DFT results

With optB88-vdW, we obtain for rhombohedral InZnAuBa (space group R3m) a computed E_gap of 0.0 eV.
Calculations on orthorhombic NbHf3CN3 (space group Pmmm) with HSEsol yield a computed E_gap of 0.0 eV.
Calculations on trigonal GaIn2As2Sb (space group P3m1) (-0.8% uniaxial deformation along [0001]) with TM yield a computed E_gap of 0.0 eV.
Calculations on tetragonal Pd2RuCoSi2 (space group P-4m2) with HSE12s yield a computed E_gap of 0.0 eV.